Calculated properties

Formula & Space group & System & Theory & Remark & Result & experiment \\
\hline
PdNi4 & I4/mmm & (101) face, film 10.1 angstroms in thickness & HSE06 & doubtful: the cells may be in different spin or electronic states, so their differences needn't come from the stated change & DOS near EF (about ±0.2 eV) 0.307 states/eV per atom; spin polarisation in the vicinity of the Fermi level -25.21 %; highest spin moment of any atom 1.237 Bohr magnetons & - \\
Ir3PtGa4 & P4/mmm & (110) surface, 10.3 Å film & HISS & - & DOS near EF (about ±0.2 eV) 0.238 states/eV per atom & - \\
Zr4CSb2As & P-3m1 & (11-20) surface, 7.2 Å film & HSE06 & - & DOS near EF (about ±0.2 eV) 0.440 states/eV per atom & - \\
ScTeSe4 & C2/m & - & mBEEF & - & DOS near EF (about ±0.2 eV) 0.459 states/eV per atom & - \\
Ti3Co2Cu & P4/mmm & - & LDA & - & DOS near EF (about ±0.2 eV) 1.169 states/eV per atom; highest spin moment of any atom 0.001 Bohr magnetons & - \\
Ni4Zn & R-3m & (10-11) surface, 8.6 Å film & r2SCAN & - & DOS near EF (about ±0.2 eV) 0.918 states/eV per atom; spin polarisation in the vicinity of the Fermi level -59.98 %; highest spin moment of any atom 0.915 Bohr magnetons & - \\
V2Mo & I4/mmm & (110) face, film 6.4 angstroms in thickness & r2SCAN+SOC & - & DOS near EF (about ±0.2 eV) 1.222 states/eV per atom & - \\
TiIrPdCu & F-43m & - & TASK & - & DOS near EF (about ±0.2 eV) 0.281 states/eV per atom; ⟨vF⟩ 4.438 10⁵ m/s & - \\
HfTi2Si2 & P4/mbm & (100) face, film 10.3 angstroms in thickness & LDA & - & DOS near EF (about ±0.2 eV) 0.978 states/eV per atom & - \\
Zr2BN & Cmcm & (001) face, film 6.4 angstroms in thickness & BEEF-vdW & - & DOS near EF (about ±0.2 eV) 0.506 states/eV per atom & - \\
FeCo7 & P-6m2 & - & PBEsol & - & DOS near EF (about ±0.2 eV) 0.967 states/eV per atom; spin polarisation in the vicinity of the Fermi level -46.31 %; shear modulus (VRH average) 95.97 GPa; Hill Young's modulus EH 252.3 GPa; elastic stiffness c11 377.4 GPa; elastic stiffness c12 198.0 GPa & - \\
Mn3B4 & Immm & - & r2SCAN & - & DOS near EF (about ±0.2 eV) 0.275 states/eV per atom; spin polarisation in the vicinity of the Fermi level 7.61 %; highest spin moment of any atom 2.530 Bohr magnetons & ordered moment 0.44 μB (powder, for Mn, Mn at 4(g) site, neutron diffraction) \\
AuCu4 & Immm & (010) face, film 7.1 angstroms in thickness & r2SCAN & - & DOS near EF (about ±0.2 eV) 0.297 states/eV per atom & - \\
K2AlF6 & P-3m1 & (11-20) face, film 11.2 angstroms in thickness & r2SCAN & doubtful: a missing or small moment may come from starting with too little spin, or none & DOS near EF (about ±0.2 eV) 1.351 states/eV per atom & - \\
Hf2MoPtSi2 & Pmc21 & (110) face, film 10.1 angstroms in thickness & r2SCAN & - & DOS near EF (about ±0.2 eV) 0.610 states/eV per atom & - \\
Sc4FeRh3 & I4/mmm & (100) surface, 11.2 Å film & r2SCAN & doubtful: the cell isn't fully relaxed & DOS near EF (about ±0.2 eV) 0.676 states/eV per atom; spin polarisation in the vicinity of the Fermi level -14.97 %; highest spin moment of any atom 2.911 Bohr magnetons & - \\